First-principles data

We ran rVV10 on GeY2Sb2Te7 in P3m1 (remark: doubtful: it includes the strain energy of another functional's geometry) and found that its heat of formation is -0.6 eV atom⁻¹. When HfFeB in P-62m is calculated with r²SCAN (remark: doubtful: it includes the strain energy of another functional's geometry), the heat of formation is -0.5 eV atom⁻¹. When LaAuAl in P63/mmc is calculated with r²SCAN, the heat of formation is -0.8 eV atom⁻¹. We ran GGA-PBEsol on molybdenum tetraboride in Immm and found that its heat of formation is -0.2 eV atom⁻¹. When HfSn3S2Se6 in P3m1 is calculated with PBE+D3(BJ), the heat of formation is -0.7 eV atom⁻¹. When In5AsSb4 in P4/mmm is calculated with optB86b-vdW (remark: doubtful: it includes the strain energy of another functional's geometry), the heat of formation is 0.1 eV atom⁻¹. We ran LDA on SnHgSe2 in P-6m2 (remark: doubtful: it includes the strain energy of another functional's geometry) and found that its heat of formation is -0.1 eV atom⁻¹. When AuCuZn2Si2 in F222 is calculated with MACE-MPA-0 (machine-learned potential), the heat of formation is 0.1 eV atom⁻¹.